Within DFT-HSE06, Fe5PtPdNi3 in No. 38 is found to have a density of states within about 0.2 eV of the Fermi level of 0.352 states/eV per atom, a spin polarisation near the Fermi level of -46.34 % and a largest spin moment on one atom of 3.361 μB.
Within r2SCAN+SOC, the (10-10) surface of PdPtGe in P63mc (10.6 Å film) is found to have a density of states within about 0.2 eV of the Fermi level of 0.465 states/eV per atom.
Within DFT-r2SCAN, Pd7AlGe2 in No. 139 is found to have a density of states within about 0.2 eV of the Fermi level of 0.284 states/eV per atom.
Within DFT-PBEsol, the (001) surface of Hf3Nb2C3N2 in I4/mmm (11.3 Å film) is found to have a density of states within about 0.2 eV of the Fermi level of 0.343 states/eV per atom.